{"formula": "Ba2LaPd4Sn3", "sg": "P-4m2", "case": "neutral Pd vacancy (site 3 of 3), 30-atom cell", "xc": "PBEsol", "D(E) averaged from about 0.4 eV below to about 0.4 eV above EF [states/eV per atom]": 0.656}
{"formula": "Hf5Fe4Pd", "sg": "P4/mmm", "case": "(101) surface, 9.1 Å film", "xc": "PBEsol", "γ_surf [J/m^2]": 2.7}
{"formula": "HfV3C4", "sg": "R-3m", "case": "neutral Hf-on-V antisite (site 1 of 2), 32-atom cell, from the pure elements", "xc": "r2SCAN+SOC", "remark": "doubtful: it includes the strain energy of another functional's geometry", "E_f [eV]": -0.4}
{"formula": "ZrTiV2N4", "sg": "R3m, No. 160", "xc": "HSEsol", "D(E) averaged from about 0.4 eV below to about 0.4 eV above EF [states/eV per atom]": 0.394}
{"formula": "ordered SrTe0.5S0.5", "sg": "P4/mmm, No. 123", "xc": "HSE06@PBE", "theoretical band gap [eV]": 2.7}
{"formula": "Sn4PtSe10", "sg": "P-3m1, No. 164", "case": "neutral antisite Pt on the Sn sublattice (Pt_{Sn}) (site 1 of 2), supercell of 45 atoms", "xc": "N12-SX", "theoretical largest eigenvalue gap in the neighborhood of the Fermi level [eV]": 0.607, "theoretical highest occupied to lowest unoccupied eigenvalue gap [eV]": 0.607}
{"formula": "IrCuZnGa", "sg": "I-4m2", "case": "(100) surface, 3.8 Å film", "xc": "r2SCAN", "D(E) averaged from about 0.2 eV below to about 0.2 eV above EF [states/eV per atom]": 0.362}
{"formula": "cinnabar-type HgSe", "sg": "P3221", "case": "S substituting for Se, 1 in 12", "xc": "HSE06+D3", "a-axis length [Å]": 4.370, "unit-cell parameter c [Å]": 9.787, "average distance from the dopant site to its 2 nearest neighbors [Å]": 2.393, "ΔV_atom/V_atom [%]": -0.690}
{"formula": "YPt2Ge", "sg": "Pnma, No. 62", "case": "Si at the Ge position (Si_{Ge}), substitution level 1/8", "xc": "r2SCAN", "a-axis length [Å]": 7.354, "unit-cell edge length b [Å]": 7.033, "unit-cell parameter c [Å]": 5.609, "average distance from the dopant site to its 9 nearest neighbors [Å]": 2.679, "ΔV_atom/V_atom [%]": -0.506}
{"formula": "LaZn2GaAl", "sg": "Imm2, No. 44", "xc": "mBEEF", "theoretical band gap [eV]": 0.0}
{"formula": "Cu2HgSnS3Te", "sg": "Cm, No. 8", "xc": "r2SCAN", "a-axis length [Å]": 8.133, "unit-cell edge length b [Å]": 8.128, "unit-cell parameter c [Å]": 6.917}
{"formula": "Sc3Pt2Ag3", "sg": "P-62m, No. 189", "xc": "r2SCAN+rVV10", "remark": "doubtful: it includes the strain energy of another functional's geometry", "E_f [eV/atom]": -0.7}
{"formula": "YMn7O12", "sg": "Im-3, No. 204", "case": "Pt at the Mn position (Pt_{Mn}) (4-fold site), substitution level 1/14", "xc": "HSE06", "remark": "not the ground state; doubtful: it includes the strain energy of another functional's geometry", "substitution energy E_sub [eV]": 3.2}
{"formula": "CoNiGe", "sg": "Pmc21, No. 26", "xc": "r2SCAN", "D(E) averaged from about 0.4 eV below to about 0.4 eV above EF [states/eV per atom]": 0.775}
{"formula": "Y2Pt6P", "sg": "C2/m, No. 12", "case": "S at the P position (S_{P}), 25% S doping", "xc": "revTPSS", "D(E) averaged from about 0.4 eV below to about 0.4 eV above EF [states/eV per atom]": 0.403}
{"formula": "NaIrS2", "sg": "P-3m1, No. 164", "xc": "r2SCAN", "a-axis length [Å]": 3.638, "unit-cell parameter c [Å]": 6.263}
{"formula": "Fe5CoNi4", "case": "film, in (110) orientation,, film thickness ca. 8 Å, Miller indices {310} in the underlying tetragonal lattice, Pd substitution at the outermost Fe positions", "xc": "r2SCAN", "D(E) averaged from about 0.2 eV below to about 0.2 eV above EF [states/eV per atom]": 0.676, "spin polarization near the Fermi level [%]": -55.65, "largest local magnetic moment (spin contribution) [μB]": 3.199}
{"formula": "Ca2Rh3Zn", "sg": "R-3m, No. 166", "case": "Li at the Zn position (Li_{Zn}), substitution level 1/4", "xc": "PET-OMat-S (machine-learned potential)", "substitution energy E_sub [eV]": 0.7}
{"formula": "Sr4PBr5", "sg": "C2/m", "xc": "optB88-vdW", "remark": "doubtful: it includes the strain energy of another functional's geometry", "E_f [eV/atom]": -2.4}
{"formula": "(001) IrPdSi2 surface", "sg": "P21/m, No. 11", "case": "12.1-Å-thick slab", "xc": "optB88-vdW", "work function φ [eV]": 4.6}
{"formula": "(110) FeCoNi4 surface", "sg": "Pmm2, No. 25", "case": "6.0-Å-thick slab", "xc": "r2SCAN", "total magnetic moment per atom [μB per atom]": 1.3}
{"formula": "(010) WIrRh surface", "sg": "P21/m, No. 11", "case": "8.7-Å-thick slab", "xc": "r2SCAN", "D(E) averaged from about 0.2 eV below to about 0.2 eV above EF [states/eV per atom]": 1.037}
{"formula": "Cs2Pt3Se4", "sg": "Fmmm", "case": "P substituting for Se, 1 in 16", "xc": "SevenNet-l3i5 (machine-learned potential)", "substitution energy E_sub [eV]": 0.1}
{"formula": "β-lithium orthotantalate", "case": "Se at the O position (Se_{O}) (site 4 of 4), substitution level 1/16", "xc": "PBEsol", "substitution energy E_sub [eV]": 4.9}